Computed values

[HSE06] InGaN2 (R3m): volume = 13.4 Å^3/atom